r2SCAN run on ζ-Nb2O5, N in an interstitial position (remark: the spin is unsure; a lower state may be missing; the guest may have taken a host atom's site) finished: number of unpaired electrons in the +5 charge state = 0.0